HISS predicts that Al3CuRh2 (P4/mmm, No. 123) has a computed energy gap of 0.0 eV.

sX-LDA predicts that a two-dimensional (2D) nanosheet of Pt2ZrS2Se4 (Cm, No. 8) (2 layers) has a computed energy gap of 1.0 eV.

r2SCAN+SOC predicts that InPt2Y2 (P4/mbm, No. 127) has a computed energy gap of 0.0 eV.

optB88-vdW predicts that the (11-20) surface plane of TaHf2C2N (P3m1, No. 156) (9.6 Å film) has a computed energy gap of 0.0 eV.

PBEsol+DMFT gives AuPd3Sb8 (R-3, No. 148) a computed energy gap of 0.0 eV.

LDA gives the (010) surface plane of TiHf4C2N3 (Immm, No. 71) (9.0 Å film) a computed energy gap of 0.0 eV.

HSE06 gives a two-dimensional (2D) nanosheet of NiMnS4 (C2/m, No. 12) (2 layers) (remark: doubtful) a computed energy gap of 0.5 eV.

HSE06 gives SnGa2Al3La3O14 (P321, No. 150) a computed energy gap of 5.5 eV.

HSE06 predicts that the (001) surface of CrRu3 (Pmmn) (4.6 Å film) has a computed energy gap of 0.0 eV.

HSE06 gives AlNi7 (I4/mmm, No. 139) a computed energy gap of 0.0 eV.

HISS+SOC predicts that the (0001) surface plane of Mo2TaTi2 (R-3m, No. 166) (4.6 Å film) has a computed energy gap of 0.0 eV.

optPBE-vdW predicts that TaVCr4Mo2 (P-4m2) has a computed energy gap of 0.0 eV.

HSE06 predicts that the (010) surface plane of Al4CuPdCa2 (Amm2, No. 38) (8.3 Å film) has a computed energy gap of 0.0 eV.

LDA gives a two-dimensional (2D) nanosheet of PtSnS2Se2 (Cm, No. 8) (4 layers) a computed energy gap of 0.0 eV.

r2SCAN gives the (0001) surface plane of Al2ZnNi2 (P-3m1, No. 164) (4.9 Å film) a computed energy gap of 0.0 eV.

HSE06 predicts that the (100) surface of MgAc2O4 (I4/mmm) (5.9 Å film) has a computed energy gap of 2.4 eV.